Simulation summary

Task: estimate the r2SCAN meta-GGA result for Co5MgTi4 in R-3m, No. 166.
Answer: shear modulus 91 GPa and Young's modulus 227 GPa

Task: estimate the r2SCAN meta-GGA result for the (01-18) surface of GaHgSbTe in R3m, No. 160.
Answer: surface energy 0.33 J/m²

Q: What does r2SCAN meta-GGA give for the (100) surface of BaLaRh4 in F-43m, No. 216?
A: The work function is 2.36 eV.

Task: estimate the r2SCAN+U result for O5TaW in P-1, No. 2.
Answer: formation energy -2.62 eV per atom

Task: estimate the r2SCAN, intrinsic part, bands filled at 300 K result for Hf4O in Cmce, No. 64.
Answer: spin Hall conductivity in r2SCAN with the spin along its own flow 214 ħ/e S/cm and spin Hall conductivity in r2SCAN -140 ħ/e S/cm

Task: estimate the r2SCAN meta-GGA result for GaPd3Sc2 in P-3m1, No. 164.
Answer: density 7.99 g/cm³, energy above competing phases 31 meV/atom, cohesive energy 4.74 eV/atom and states at Fermi level 0.53 per eV per atom

Task: estimate the HSE06 hybrid DFT result for CdN2Si in Pna2_1, No. 33.
Answer: calculated band gap 2.81 eV

Q: What does the Boltzmann equation for a metal (r2SCAN, scaled by Ziman's formula, with PBEsol's spin-orbit correction) give for N2PbSc3 in P6_3/mmc, No. 194?
A: The phonon-limited resistivity at 77 K by Ziman's formula in r2SCAN, with any correction for spin-orbit coupling is 1.61 μΩ cm.

Task: estimate the Meep, on r2SCAN result for Hf2Zr3Ge4 in P21/c.
Answer: wire-grid extinction ratio at 365 nm 32.2 dB and wire-grid transmittance at 365 nm 64 %

Task: estimate the Boltzmann equation in r2SCAN result for CaPbTe2 in R-3m, No. 166 (temperature: 300).
Answer: mean lattice thermal conductivity in r2SCAN at 300 K 1.37 W/(m K), lattice thermal conductivity in its worst direction at 300 K by the Boltzmann equation in r2SCAN 1.36 W/(m K), ratio of the best direction's lattice thermal conductivity to the worst's at 300 K by the Boltzmann equation in r2SCAN 1.03, mean width of the phonons, as a share of their frequency, in r2SCAN at 300 K 3.3 % and share of the lattice thermal conductivity that is tunnelling between modes at 300 K by the Boltzmann equation in r2SCAN 7.15 %

Task: estimate the r2SCAN+rVV10 result for Sc3Se4 in C2/m, No. 12.
Answer: least plasma energy over polarisations 2.34 eV, ratio of the second-greatest to the greatest of the three principal plasma energies 0.96, share of sunlight that a flat surface absorbs 68 %, transmittance of daylight through a film 10 nm thick 60 %, plasmonic quality −ε1/ε2 at 633 nm 0.00 and reflectance at 633 nm 23 %

Task: estimate the r2SCAN meta-GGA result for AsS4Y5 in Immm, No. 71.
Answer: phonon-limited resistivity at 300 K along the best direction 24.29 μΩ cm

Task: estimate the r2SCAN+rVV10 result for the (101) surface of Al4Se3 in Pnnm, No. 58 (remark: perhaps lowered by a distortion).
Answer: surface energy 0.37 J/m²

Q: What does r2SCAN+DMFT at 600 K give for CuO2Pt in Pmmm, No. 47 (double counting: following, bands: r2scan, kelvin: 600) (remark: with mostly assumed scattering)?
A: The paramagnet's electronic thermal conductivity at 600 K by DMFT is 44.9 W/(m K).

Q: What does G0W0@r2SCAN, before the exciton give for columbite-type cadmium metatantalate?
A: The calculated band gap by G0W0, before the exciton is 4.63 eV.

Task: estimate the r2SCAN+rVV10 result for the (102) surface of NaZnSb2 in Pmmn.
Answer: surface energy 0.47 J/m²